Simulation summary

According to PBEsol, Cs2KIrO6 (Fm-3m) has a shear modulus (Hill average) of 20.17 GPa, a Young's modulus (Hill average) of 51.88 GPa, an elastic constant C11 of 82.85 GPa, an elastic constant C12 of 19.11 GPa and an elastic constant C44 of 14.73 GPa.
At the HSE06 level, CaMg6In2 (P4/mmm) shows a calculated band gap of 0.00 eV.
At the HSE03 level, Re4CoNiSn6 (Immm) shows a density of states within about 0.4 eV of the Fermi level of 0.338 states/eV per atom.
At the r²SCAN level, TaNb2Ti2N5 (P3m1) (on the lattice of TaNb2V2N5) shows a phonon-limited resistivity at 300 K of 48.9 μΩ cm.
At the r²SCAN level, BaGa2Se2Te2 (Cccm) shows a calculated band gap of 1.40 eV.
At the r²SCAN level, RbReCl6 (R-3) (on the lattice of CsReCl6) shows a density of states within about 0.2 eV of the Fermi level of 0.555 states/eV per atom, a spin polarisation near the Fermi level of 100 % and a largest spin moment on one atom of 1.415 μB.
According to r²SCAN, CaMg3As2N6 (P1) has a volume of 12.7 Å³/atom.
At the LDA level, Mg2CdZn3Te6 (P3m1) ((0001) plane strained biaxially by +2.4%) shows a calculated smallest direct gap of 0.859 eV.
At the SOGGA level, BaSi2 (P4332) shows a lowest optical phonon at the zone centre (negative if imaginary) of 55.28 cm⁻¹.
At the HSE06 level, Rb3KTe2 (P-4m2) shows a density of 3.005 g/cm³, a mean distance to the nearest neighbour of 3.661 Å, a lattice constant a of 5.992 Å, a lattice constant c of 8.475 Å and a mean distance from the Te site to its 8 nearest neighbours of 3.670 Å.
At the rSCAN level, Cs2KBr3 (P-3m1) (remark: doubtful: it includes the strain energy of another functional's geometry) shows a formation energy of -2.05 eV/atom.
According to vdW-DF3-opt1, NiAs-type TiAs (P63/mmc) (under 4 GPa pressure) has a density of states within about 0.2 eV of the Fermi level of 0.785 states/eV per atom and a mean Fermi velocity of 3.055 10⁵ m/s.
According to r²SCAN, MgZnSSe (R3m) has a volume of 22.8 Å³/atom.
According to HSE06, K3Na6As2P (Immm) ((010) plane strained biaxially by +3%) has a lowest optical phonon at the zone centre (negative if imaginary) of 33.42 cm⁻¹.
At the rVV10 level, spinel CuGa2O4 (Fd-3m) shows a density of states within about 0.4 eV of the Fermi level of 0.500 states/eV per atom, a spin polarisation near the Fermi level of -69.76 % and a largest spin moment on one atom of 0.609 μB.
According to PBEsol, TiV2TaC4 (R3m) (remark: without LO-TO splitting) has a highest zone-center phonon frequency of 729 cm-1.